Calculated properties

Formula & Symmetry & System & Method & Remark & Formation energy [eV] \\
\hline
Ga$_{5}$BAs$_{6}$ & #8 & neutral gallium-site vacancy (site 4 of 5), 72-atom supercell, referenced to the pure elements & r2SCAN & doubtful & 3.1 \\